SiC (P63mc), Cu on Si's site at the C core of the basal 90° Shockley partial, 4H polytype, Burgers vector 1/3⟨1-100⟩, line along ⟨11-20⟩, glide plane (0001), core structure: glide set, with the single-period reconstruction, one defect per 12.3 Å of line / r²SCAN / nearest-neighbour distance of Cu in the bulk, charge state -1 1.99 Å / Löwdin charge of Cu in the bulk, charge state -1 1.12 e / m_Hirshfeld(Cu) in the bulk, q = -1 0.62 μ_B
GaP (F-43m), Cu on Ga's site at the P core of the Lomer edge dislocation, Burgers vector 1/2⟨110⟩, line along ⟨110⟩, glide plane (001), core structure: 5/7 ring, one defect per 15.4 Å of line / r²SCAN (remark: the crystal between the cell's cores is strongly sheared) / nearest-neighbour distance of Cu in the bulk, charge state -2 2.26 Å / Löwdin charge of Cu in the bulk, charge state -2 0.78 e
GaAs (F-43m), Cu_i at the core of the undissociated screw dislocation, Burgers vector 1/2⟨110⟩, line along ⟨110⟩, core structure: glide set, reconstructed with a double period, one defect per 16.0 Å of line / r²SCAN / Cu nearest-neighbour distance at the dislocation core (q = +1) 2.27 Å / Löwdin atomic charge of Cu at the dislocation core (defect charge state +1) 0.71 e / core-centre distance of the minimum-energy site, charge +1 0.7 Å / ΔV/V (Voronoi) of its most favorable site in the clean core (q = +1) 3.6 %
Hf (P63/mmc), Cu on Hf's site at the I2 stacking fault on (0001) / r²SCAN / dNN(Cu), site closest to fault plane 3.093 Å / shortest bond length of Cu in the bulk-like region away from the fault 3.064 Å / relaxation volume far from the fault -10.5 Å³